Calculated properties

1. In2Ga2AlPAs4 [Cm]: r²SCANh (remark: doubtful: it includes the strain energy of another functional's geometry) energy of mixing from Ga4AlPAs4 and In4AlPAs4 in the Imm2 structure 10.09 meV/atom